aqueous reaction Si(NHSiH3)2(OH)-NHSiH3 + OH⁻ (Si–N scission, SiN_x cluster model), associative attack at 1 molar etchant, with 3 more water molecules included explicitly | DLPNO-CCSD(T)/CBS//B3LYP-D4 plus ωB97M-V/SMD solvation (remark: this method missed its lab check; ωB97M-V's Si-N barriers are far below those from measured etch rates) | Gibbs energy barrier at 25 °C (largest rise from the reactants or any minimum reached first): 63.4 kJ/mol | log10 of the Eyring rate per bond in s⁻¹ (25 °C, 1 mol/L of etchant): 1.7
the reaction CH3CH(CH)CH3* → CH3CH(C)CH3* + H* on Al-terminated γ-TiAl(110) | RPBE//rev-vdW-DF2 (remark: not checked against measurements) | reaction energy (each species adsorbed separately): -0.31 eV
CH2CH2CH2C* on Ir(211) | rev-vdW-DF2 | net Bader charge on the adsorbate: -0.38 e | work function change on adsorption (one adsorbate per 1.09 nm²): -0.73 eV | highest harmonic wavenumber of the adsorbate: 2968 cm-1
gas-phase dissociative electron attachment e⁻ + SiMe3(NCO) → SiMe2(NCO) + CH3⁻ | CCSD(T)//ωB97X-D3(BJ) (remark: not checked against measurements) | thermochemical threshold energy at 0 K: 3.93 eV
Hf-alloyed SrTiO3 perovskite with 1 Hf on the Ti sublattice per 4 formula units, coherent epitaxial (001) film on SrVO3 substrate, space group P4, axes apc ≤ bpc | r2SCAN+rVV10 (remark: this method missed its lab check; for one orientation of the dopants; the cell is polar, so this may be a frozen ferroelectric's response; r2SCAN+rVV10 missed a lab check of how strain shifts anatase's soft mode; omits the quantum motion that keeps real SrTiO3 non-polar) | soft-mode frequency along a: 142 cm-1 | soft-mode frequency along b: 142 cm-1 | soft-mode frequency along c: 137 cm-1 | soft-mode share of the ionic permittivity along a: 0.14 | soft-mode share of the ionic permittivity along b: 0.14 | soft-mode share of the ionic permittivity along c: 0.21
bare TiN(100), reaction SiMe3Cl → C3H8ClSi* + H* (by C-H scission, with the H going to the surface's N; SiMe3Cl = chlorotrimethylsilane), 1.16 nm² cell | r2SCAN+rVV10 (remark: not checked against measurements; its electronic state is in doubt) | reaction energy (from the separated reactants to the adsorbed products): 0.04 eV
reaction Ru(Me-amd)2(CO)2* + H* → Ru(Me-amd)(CO)2* + HMe-amd* on Ru/Si-terminated CsCl-type RuSi(110), HMe-amd: N,N'-dimethylacetamidine, Me-amd: N,N'-dimethylacetamidinate | harmonic transition-state theory on RPBE//rev-vdW-DF2 (remark: the saddle is only one stage's, and another may be higher; DFT didn't follow the whole path) | log10 of the forward rate constant in s⁻¹ (200 °C, per site at unit coverages): 3.5 | log10 of the forward rate constant in s⁻¹ (300 °C, per site at unit coverages): 5.0 | log10 of the forward rate constant in s⁻¹ (400 °C, per site at unit coverages): 6.0 | log10 of the backward rate constant in s⁻¹ (300 °C, per site at unit coverages): -1.9
CH4/NiSi2(111) (Si-terminated) | detailed balance with unit sticking on r2SCAN+rVV10//rev-vdW-DF2 (remark: the same calculation in rev-vdW-DF2 missed its lab check on binding energies) | log10 of the desorption rate constant in s⁻¹ (200 °C): 11.3 | log10 of the desorption rate constant in s⁻¹ (300 °C): 11.3 | log10 of the desorption rate constant in s⁻¹ (400 °C): 11.3